Within Miller's rule for second-harmonic generation (r²SCAN's χ⁽²⁾, scaled to HSE06's gap), K3Ta(O2)4 in I-42m is found to have an effective nonlinear optical coefficient at 1064 nm maximized over phase-matching directions of 0.19 pm/V.